Calculated properties

1. TlSbO4 (Cmmm): HSEsol calculated minimum direct band gap 1.157 eV
2. orthorhombic GaAlSe3 (Cmc2_1, #36), isolated sheet, 2 layers: HSE06+D3 calculated minimum direct band gap 2.989 eV
3. CuIrS2, slab model of the (11-20) surface, about 14 Å thick (on the ordered crystal's own axes), with Rh for the outermost Ir: optPBE-vdW calculated minimum direct band gap 0.170 eV
4. cubic dimagnesium germanide, (111) surface plane, 14.7 Å film: HSE06@PBE calculated minimum direct band gap 1.379 eV; vs experiment: bulk Mg2Ge (antifluorite, Fm-3m): smallest direct gap 1.64 eV (E0 transition at k = 0, tentative assignment, electroreflectance)
5. YbBr2 (Pnnm), (110) surface, 9.3 Å film: r²SCAN+D4 (remark: 4f levels left out) calculated minimum direct band gap 4.884 eV
6. calcium metagermanate perovskite (Pnma, #62): hybrid DFT (HSE06) calculated minimum direct band gap 4.012 eV
7. Cd5Se2Te3 (Imm2), (100) surface, 4.5 Å film: DFT (PBEsol) calculated minimum direct band gap 1.951 eV
8. ScCuOS (P4/nmm), (101) surface, 16.5 Å film: hybrid DFT (HSE06) calculated minimum direct band gap 2.686 eV
9. tetragonal In4AlP4Sb (I-4m2, #119): DFT (r2SCAN) calculated minimum direct band gap 0.765 eV
10. monoclinic B5As3Sb2 (C2, #5), (100) surface plane, 11.7 Å film: hybrid DFT (HSE06) calculated minimum direct band gap 0.716 eV
11. AgBiSF2 (Cmcm), (110) surface, 11.0 Å film: vdW-DF-cx (remark: doubtful: the cells may differ in a second way, such as a distortion that only some of them made, so their differences needn't come from the stated change) calculated minimum direct band gap 2.753 eV
12. orthorhombic Zn5S3Se2 (Imm2, #44): sX-LDA calculated minimum direct band gap 2.639 eV
13. tetragonal CaZrV2O8 (I-4m2, #119), (100) surface plane, 10.5 Å film: DFT (PBEsol) calculated minimum direct band gap 2.569 eV
14. trigonal SrAl2Ge2O8 (P-3, #147), (11-20) surface plane, 8.0 Å film: hybrid DFT (HSE06) calculated minimum direct band gap 3.366 eV
15. pseudobrookite-type Sc2TiO5: DFT (r2SCAN) calculated minimum direct band gap 3.730 eV
16. tetragonal In2GaP2As (I-4m2, #119): DFT (LDA) calculated minimum direct band gap 0.216 eV
17. trigonal InGa3P3Sb (P3m1, #156), (11-20) surface plane, 6.0 Å film: HISS+SOC calculated minimum direct band gap 1.462 eV
18. trigonal MgSc2SnO6 (P-3m1, #164): BLYP calculated minimum direct band gap 0.932 eV
19. K2NiF4-type dibarium stannate, (100) surface plane, 4.2 Å film: DFT (PBEsol) calculated minimum direct band gap 2.115 eV
20. orthorhombic silicon(IV) sulfide (Pna2_1, #33), (100) surface plane, 11.7 Å film: hybrid DFT (HSE06) calculated minimum direct band gap 2.338 eV
21. monoclinic CsPdBr3 (C2/c, #15), (110) surface plane, 6.3 Å film: N12 calculated minimum direct band gap 1.028 eV
22. tetragonal Cd2SeTe (P4/nmm, #129), (100) surface plane, 8.3 Å film: PBEsol+D3(BJ) calculated minimum direct band gap 0.897 eV
23. orthorhombic IrBiS (Pca2_1, #29), (100) surface plane, 6.1 Å film: HISS+SOC calculated minimum direct band gap 0.966 eV
24. tetragonal Be3ZnO4 (I-42m, #121), (100) surface plane, 6.0 Å film: HISS calculated minimum direct band gap 2.398 eV